According to PET-MAD-S 1.6 (machine-learned potential), In2Al2PAs3 (space group P3m1) (+1.2% biaxial strain in the (10-10) plane) has an atomic volume of 25.3 Å³/atom.

According to DFT-PBEsol, rhombohedral Sb4AlN5 (space group R3m, #160) has an atomic volume of 18.0 Å³/atom.

According to DFT (r2SCAN), orthorhombic ZnSi (space group Pnma, #62) has an atomic volume of 16.7 Å³/atom.

According to MACE-MPA-0 (machine-learned potential), tetragonal CsK4CuO2Se (space group P4/mmm, #123) (+1.5% uniaxial strain parallel to [001]) has an atomic volume of 30.0 Å³/atom.